Formula, Space group, Case, Functional, Remark, Result
Hf2Pt3Pd, P4mm, "(110) surface, 7.2 Å film", HSE12s, -, density of states within about 0.2 eV of the Fermi level 0.330 states/eV per atom
diiron silicide (Fe2Si), P-3m1, -, DFT (r2SCAN), doubtful, density of states within about 0.4 eV of the Fermi level 0.416 states/eV per atom; spin polarisation near the Fermi level 40.49 %; largest spin moment on one atom 2.767 μB
BaMgAuSiGe, C2221, -, DFT (LDA), doubtful: it includes the strain energy of another functional's geometry, formation energy -0.56 eV per atom
TaNbMoCr (110), F-43m, 8.9 Å film, DFT (r2SCAN), -, surface energy 2.80 J/m²
Sc4RuCu2Ga, R-3m, "Sn-for-Ga substitution, 1 in 4", r2SCAN+SOC, -, substitution energy 0.09 eV
Ru2Al3, I4/mmm, -, HSE12, -, density of states within about 0.4 eV of the Fermi level 0.172 states/eV per atom
BaRh2Zn2 (100), I4/mmm, 11.2 Å film, r2SCAN+SOC, doubtful: it includes the strain energy of another functional's geometry, surface energy 1.09 J/m²
V7Al, R-3m, "Ge substituting for Al, 1 in 4", hybrid DFT (HSE06), -, density of states within about 0.4 eV of the Fermi level 0.841 states/eV per atom
PtNiZn3 (001), C2/c, 4.3 Å film, r2SCAN+rVV10, doubtful: it includes the strain energy of another functional's geometry, surface energy 1.59 J/m²
Pb2HfZr5O14, Pm, -, LAK, doubtful: it includes the strain energy of another functional's geometry, energy of mixing from PbZr3O7 and PbHf3O7 in the P21/m structure 0.772 meV/atom
Au3InSnBi, R3, "neutral vacant Sn site, 24-atom cell", DFT-PBEsol, -, mean outward shift of the defect site's first shell of neighbours -0.341 Å; largest shift of a host atom 0.850 Å
Mn2AuN (11-20), R-3m, 7.2 Å film, DFT (r2SCAN), -, net magnetic moment 1.57 μB per atom
Ti2TaNbC4 (110), P4mm, 11.0 Å film, hybrid DFT (HSE06), -, work function 3.65 eV
YSc5AlN7, Cm, "O substituting for N (site 2 of 7), 1 in 14", DFT-PBEsol, doubtful: it relaxed to a cell whose proportions differ from the given one's by over 8%, substitution energy -3.11 eV
CaTiF6, Fm-3m, "(110) surface, 11.6 Å film", SCAN, -, calculated band gap 4.28 eV
ordered K1.25Na0.75O, Imm2, -, DFT-PBEsol, -, volume 21.6 Å³ per atom